Calculated properties

We ran r²SCAN on BaZrO3 (barium zirconium oxide) (P2_1/m) (keeping the BaTiO3 lattice) and found that its hole mass (harmonic mean over directions) is 1.763 m_e.
When RbLaO2 (rubidium lanthanum oxide) (R-3m) is calculated with rMGGAC (remark: doubtful), the hole mass (harmonic mean over directions) is 1.343 m_e.
We ran WC on Sc3GaAl3N7 (R3m) and found that its hole mass (harmonic mean over directions) is 0.627 m_e.
We ran HSE06+D3(BJ) on C4F4S3 (P-1) (remark: doubtful) and found that its hole mass (harmonic mean over directions) is 6.842 m_e.